Calculated properties

Task: estimate the r2SCAN+rVV10 result for BaS3(001) on monoclinic HfZrO4(001) [ferroelectric hafnia (100)].
Answer: work of separation 0.769 J/m², shortest distance across 2.59 Å and interface dipole -0.574 eV

Q: What does r2SCAN+rVV10 with HSE06 band edges give for a bilayer with ZrSeS on top of WS2?
A: The electron barrier from the lower sheet into the upper is -1.03 eV.

Q: What does r2SCAN+rVV10 give for Pt(100) on Co2FeAl(100), lattice match 2?
A: The work of separation is 6.18 J/m², the shortest distance across is 2.53 Å and the contact potential is 1.75 eV.

Task: estimate the r2SCAN+rVV10 result for Ho(10-11) on CaF2(111).
Answer: shortest distance across 2.28 Å and interface dipole 1.33 eV

Q: What does r2SCAN+rVV10 give for Fm-3m ScSe(100) on P63/mmc Zr(0001), fit 3?
A: The work of separation is 1.96 J/m², the shortest distance across is 2.68 Å and the contact potential is -1.29 eV.

Q: What does r2SCAN+rVV10 with HSE06 band edges give for the PdCoO2(0001)/CdO(100) interface (remark: this method failed a lab check: a barrier's change between two metals on one substrate)?
A: The electron barrier is -1.09 eV and the hole barrier is 1.97 eV.

Q: What does r2SCAN+rVV10 give for a bilayer with WSeS on top of ZrSe2?
A: The binding energy is 15.6 meV/Å², the spacing is 3.39 Å and the interface dipole is -0.0496 eV.

Q: What does r2SCAN+rVV10 give for a bilayer with HfSeS on top of Mo0.5W0.5Te2?
A: The binding energy is 15.5 meV/Å², the spacing is 3.60 Å and the interface dipole is 0.119 eV.